Calculated properties

Q: What does DFT (r2SCAN) give for ZrHf2SeS5 in Cm (remark: doubtful: it includes the strain energy of another functional's geometry)?
A: The mixing enthalpy with respect to P-31m ZrHf2Se6 and P-31m ZrHf2S6 is 0.772 meV atom⁻¹.